Compound & Space group & Case & Functional & Result \\
\hline
cubic Cu & Fm-3m & substitutional Ag-P pair (both on Cu sites), cell with 108 lattice sites, actual separation 4.38 Å, nominal site separation 4.37 Å, 2 mutual host neighbours & DFT-r2SCAN & change in relaxation volume upon pair formation -0.2 Å^3; maximum host-atom displacement 0.07 Å; partial charge on silver from Bader analysis -0.17 e; shortest silver-copper distance 2.59 Å; off-centre shift of silver relative to its lattice site 0.00 Å; partial charge on phosphorus from Bader analysis -0.57 e \\
cubic Mo & Im-3m & pair of nitrogen interstitials, supercell of 108 sites, d(N–N) = 2.83 Å, 2 host neighbors in common, CN(N–Mo) = 6 each & DFT-r2SCAN & change in relaxation volume upon pair formation -0.8 Å^3; maximum host-atom displacement 0.39 Å; partial charge on nitrogen from Bader analysis -1.50 e; shortest nitrogen-molybdenum distance 1.96 Å \\